First-principles data

Crystal & System & Theory & Remark & Molecular adsorption energy (negative if bound) [eV] \\
\hline
amorphous Al$_2$O$_3$ with 7.2 OH/nm² & pyridine adsorbed, supercell area of 1.11 nm² & HSE06-D3(BJ)//r2SCAN+rVV10 & not checked against measurements; includes a surface proton's move; one patch of a glass that a learned potential made; the slab has a lower form & -1.47 \\
clean Ru(0001) surface & HfCl4 adsorbed on a full inhibitor layer of butanal (bound by butanal → C4H7O* + ½ H2; 3.8 per nm²), supercell area of 1.57 nm² & rev-vdW-DF2//r2SCAN+rVV10 & not checked against measurements; it binds more strongly between the inhibitors & -0.42 \\
bare W(110) & tetrakis(dimethylamido)hafnium adsorbed on a full inhibitor layer of (dimethylamino)trimethylsilane (bound by SiMe3(NMe2) → SiC5H14N* + ½ H2; 2.0 per nm²), 1.48 nm² cell & rev-vdW-DF2//r2SCAN+rVV10 & not checked against measurements & -0.57 \\
β-Si3N4(0001) with 6.0 OH and 6.0 NH per nm², carrying the product of O-H* + Ru(EtCp)2 → O-Ru(EtCp)* + EtCpH & H2 adsorbed, supercell area of 1.50 nm² & optB88-vdW//r2SCAN+rVV10 & not checked against measurements; includes a rearrangement of the surface; the slab has a lower form & -0.42 \\
hydroxylated SiO$_2$(101) in the α-cristobalite phase with 4.9 single (Q³) silanol sites per nm² & MoCl5 adsorbed, supercell area of 1.63 nm² & r2SCAN+rVV10 & not checked against measurements; includes a surface proton's move & -1.05 \\
TiN(111), with a full layer of F in the places of the next N & H2 adsorbed, 0.93 nm² cell & RPBE//r2SCAN+rVV10 & not checked against measurements & 0.01 \\
bare Mo(110) & MoCl5 adsorbed on a full inhibitor layer of aniline (bound by aniline → C6H6N* + ½ H2; 2.6 per nm²), less one molecule per cell,, 1.54 nm² cell & r2SCAN+rVV10 & not checked against measurements & -6.45 \\
bare Cu(111) & (cyclopentadienyl)tris(dimethylamido)hafnium adsorbed on a full inhibitor layer of 1,3-dimethylimidazol-2-ylidene (bound by IMe → C5H7N2* + ½ H2; 3.4 per nm²), less one molecule per cell,, 1.48 nm² cell & optB88-vdW//r2SCAN+rVV10 & not checked against measurements & -1.12 \\
amorphous HfO$_2$ with 6.7 OH/nm² & (cyclopentadienyl)tris(dimethylamido)hafnium adsorbed, supercell area of 1.19 nm² & HSE06-D3(BJ)//r2SCAN+rVV10 & not checked against measurements; includes a rearrangement of the surface; one patch of a glass that a learned potential made & -1.78 \\